{"formula": "LaNa", "sg": "P-3m1", "case": "face: (0 0 1)", "xc": "r²SCAN", "Wulff-shape surface energy Σγ_hkl A_hkl/ΣA_hkl [J/m²]": 0.35, "largest {hkl} Wulff area fraction [%]": 51, "equilibrium morphology flatness": 2.37, "elongation of the equilibrium crystal habit": 1, "degree of sphericity of the equilibrium crystal habit": 0.80, "formation energy of a 5 nm nanoparticle [eV atom⁻¹]": 0.161}
{"formula": "AcNi2Ga3", "sg": "Cmcm", "case": "(110) surface", "xc": "RPBE", "O adsorption energy (RPBE) [eV]": -1.03}
{"formula": "Pb₂EuSb₂", "sg": "P-3m1", "case": "face: (0 0 1)", "xc": "r2SCAN+rVV10", "Wulff-shape surface energy Σγ_hkl A_hkl/ΣA_hkl [J/m²]": 0.37, "largest {hkl} Wulff area fraction [%]": 48, "equilibrium morphology flatness": 2.66, "elongation of the equilibrium crystal habit": 1, "formation energy of a 5 nm nanoparticle [eV atom⁻¹]": -0.397, "proportion of the equilibrium crystal habit covered by {0001} faces [%]": 48}
{"formula": "BaPb(BO3)2", "sg": "R-3", "xc": "HSE06+D3", "average volume per atom [Å³ per atom]": 13}
{"formula": "PtMg₂", "sg": "I4/mmm", "xc": "r²SCAN", "mass density [g cm⁻³]": 7.80, "energy relative to the most stable decomposition products [meV per atom]": 86, "cohesive energy (E_coh) [eV atom⁻¹]": 3.69, "density of states at the Fermi level [per eV per atom]": 0.32}
{"formula": "F–Si–O–Si(O)–F dimers at +1% strain", "xc": "Quantum ESPRESSO (PBE, equivalent core)", "O 1s binding energy shift [eV]": -0.31, "Si 2p core-level shift of the right atom [eV]": 2.43}
{"formula": "Al₃Ga₂Ge₃Te₄", "sg": "Pmn2₁", "xc": "r2SCAN+rVV10", "exfoliation energy (E_exf) [meV Å⁻²]": 16.8}
{"formula": "beta-GaNi", "xc": "r²SCAN", "mass density [g cm⁻³]": 8.95, "energy relative to the most stable decomposition products [meV per atom]": 40, "cohesive energy (E_coh) [eV atom⁻¹]": 4.11, "density of states at the Fermi level [per eV per atom]": 0.40}